{"formula": "monoclinic ZrSe3 (001)/cubic InSb (110) interface", "xc": "r2SCAN+rVV10", "work of interfacial separation [J/m²]": 0.202, "shortest film–substrate distance [Å]": 2.70, "dipole-induced potential shift at the interface [eV]": 0.941}
{"formula": "cubic SrSe (100)/cubic BeSe (110) interface", "xc": "r2SCAN+rVV10", "work of interfacial separation [J/m²]": 0.285, "shortest film–substrate distance [Å]": 2.29, "dipole-induced potential shift at the interface [eV]": -0.708}
{"formula": "P4/nmm TaMoN(001) on P-3m1 Ta2C(0001)", "xc": "r2SCAN+rVV10", "work of interfacial separation [J/m²]": 3.17, "shortest film–substrate distance [Å]": 2.17, "interfacial contact potential [eV]": -2.34}
{"formula": "hexagonal TaB2 (10-11)/cubic KBr (110) interface", "xc": "r2SCAN+rVV10", "remark": "this method failed a lab check: work of separation", "work of interfacial separation [J/m²]": 0.396}
{"formula": "P-3m1 La2O2S(0001) on P63/mmc InSe(0001)", "xc": "r2SCAN+rVV10", "work of interfacial separation [J/m²]": 0.409, "shortest film–substrate distance [Å]": 3.38, "dipole-induced potential shift at the interface [eV]": 0.0870}
{"formula": "cubic Nb3Sn (100)/orthorhombic NiSi (001) interface", "xc": "r2SCAN+rVV10", "work of interfacial separation [J/m²]": 3.93, "shortest film–substrate distance [Å]": 2.52, "interfacial contact potential [eV]": -0.949}
{"formula": "face-centered cubic Au (111)/hexagonal AlN (10-10) interface", "xc": "r2SCAN+rVV10", "remark": "this method failed a lab check: work of separation", "work of interfacial separation [J/m²]": 1.86}
{"formula": "cubic SrZrO3 (100)/cubic RbMnF3 (100) interface", "xc": "r2SCAN+rVV10", "work of interfacial separation [J/m²]": 1.93, "shortest film–substrate distance [Å]": 1.99, "dipole-induced potential shift at the interface [eV]": -0.889}
{"formula": "hexagonal CaIn2P2 (10-10)/cubic BaSnO3 (110) interface", "xc": "r2SCAN+rVV10", "work of interfacial separation [J/m²]": 1.05, "shortest film–substrate distance [Å]": 2.13, "dipole-induced potential shift at the interface [eV]": -0.919}
{"formula": "D03 LaMg3 (100)/SnSe (010) [Cmcm] interface", "xc": "r2SCAN+rVV10", "remark": "this method failed a lab check: work of separation", "work of interfacial separation [J/m²]": 1.24}
{"formula": "α-Co2Si (001)/tetragonal Ba2PbO4 (112) interface", "xc": "r2SCAN+rVV10", "remark": "this method failed a lab check: work of separation", "work of interfacial separation [J/m²]": 2.37}
{"formula": "interface between TiN (001) and HfSiO4 (100) (zircon structure)", "xc": "r2SCAN+rVV10", "remark": "this method failed a lab check: a work of adhesion's change between two substrates", "work of separation (WoS) [J/m²]": 0.720, "work of adhesion (capped at twice the metal surface energy) [J/m²]": 0.724, "θ_c [°]": 126}